Within r2SCAN, In6SnBi in P4/mmm is found to have an absorption cross section per unit volume of a small sphere in water from 400 to 700 nm of 5.6 μm²/μm³ and an absorption cross section per unit volume of a small sphere in water from 700 to 1350 nm of 1.6 μm²/μm³.
Within r2SCAN, Sr$_{2}$PdAu$_{4}$Ga$_{3}$ in P$\bar{4}$m2 is found to have an absorption cross section per unit volume of a small sphere in water from 400 to 700 nm of 25 μm²/μm³ and an absorption cross section per unit volume of a small sphere in water from 700 to 1350 nm of 4.9 μm²/μm³.
Ti$_{4}$InAsN$_{2}$ in P$\bar{6}$m2 was studied in r2SCAN, where its absorption cross section per unit volume of a small sphere in water from 400 to 700 nm equals 14 μm²/μm³ and its absorption cross section per unit volume of a small sphere in water from 700 to 1350 nm equals 5.1 μm²/μm³.
Within r2SCAN, Zr4CuGe in I422 is found to have an absorption cross section per unit volume of a small sphere in water from 400 to 700 nm of 18 μm²/μm³ and an absorption cross section per unit volume of a small sphere in water from 700 to 1350 nm of 5.4 μm²/μm³.
Ti3Pt in Pm-3n was studied in r2SCAN, where its absorption cross section per unit volume of a small sphere in water from 400 to 700 nm equals 18 μm²/μm³ and its absorption cross section per unit volume of a small sphere in water from 700 to 1350 nm equals 3.2 μm²/μm³.
Y$_{2}$ScCu in Pnma was studied in r2SCAN, where its absorption cross section per unit volume of a small sphere in water from 400 to 700 nm equals 21 μm²/μm³ and its absorption cross section per unit volume of a small sphere in water from 700 to 1350 nm equals 5.0 μm²/μm³.
CaRh$_{2}$GaSn in P4/nmm was studied in r2SCAN, where its absorption cross section per unit volume of a small sphere in water from 400 to 700 nm equals 24 μm²/μm³ and its absorption cross section per unit volume of a small sphere in water from 700 to 1350 nm equals 6.1 μm²/μm³.
Sc2CuAl in Fm-3m was studied in r2SCAN, where its absorption cross section per unit volume of a small sphere in water from 400 to 700 nm equals 18 μm²/μm³ and its absorption cross section per unit volume of a small sphere in water from 700 to 1350 nm equals 7.3 μm²/μm³.
Within r2SCAN, La2Rh5Cu2In in P4/mbm is found to have an absorption cross section per unit volume of a small sphere in water from 400 to 700 nm of 16 μm²/μm³ and an absorption cross section per unit volume of a small sphere in water from 700 to 1350 nm of 4.8 μm²/μm³.
Within r2SCAN, RhPtGe4 in C2/c is found to have an absorption cross section per unit volume of a small sphere in water from 400 to 700 nm of 12 μm²/μm³ and an absorption cross section per unit volume of a small sphere in water from 700 to 1350 nm of 5.0 μm²/μm³.
CaSn in Cmcm was studied in r2SCAN, where its absorption cross section per unit volume of a small sphere in water from 400 to 700 nm equals 10 μm²/μm³ and its absorption cross section per unit volume of a small sphere in water from 700 to 1350 nm equals 3.9 μm²/μm³.
Within r2SCAN, Sr$_{2}$MgIr$_{4}$Ge$_{3}$ in P$\bar{4}$m2 is found to have an absorption cross section per unit volume of a small sphere in water from 400 to 700 nm of 17 μm²/μm³ and an absorption cross section per unit volume of a small sphere in water from 700 to 1350 nm of 5.3 μm²/μm³.